{"compound": "Mg₄Ag₃PtSb₄", "space_group": "P4̄3m, #215", "method": "r2SCAN-L", "calculated band gap [eV]": 0.00}
{"compound": "ZrRhPdAu", "space_group": "Pmmm", "method": "DFT-HSE06", "volume [Å³/atom]": 16.2}
{"compound": "CsLiZnF₆", "space_group": "P312, #149", "system": "+4.5% shear strain between [11-20] and [1-100]", "method": "DFT-PBEsol", "remark": "without LO-TO splitting", "highest zone-center phonon frequency [cm-1]": 477}
{"compound": "Cd4BrCl7", "space_group": "Pm", "method": "r2SCAN+D4", "volume [Å³/atom]": 25.7}
{"compound": "4H-elemental silver", "method": "DFT (LDA)", "lowest optical phonon at the zone centre (negative if imaginary) [cm⁻¹]": 54.11}
{"compound": "Sn₅GeSi₄C₂", "space_group": "Cm, #8", "system": "-2% biaxial strain in the (001) plane", "method": "HSEsol", "energy relative to the unstrained cell [meV/atom]": 11.38, "mean in-plane stress, positive in tension [GPa]": -4.414}
{"compound": "Ir₃NiSi₂", "space_group": "P4̄m2, #115", "method": "r2SCAN+rVV10", "density of states within about 0.4 eV of the Fermi level [states/eV per atom]": 0.558}
{"compound": "SrHfP₂O₈", "space_group": "P3̄, #147", "method": "HISS+SOC", "mean electron effective mass [m_e]": 0.70}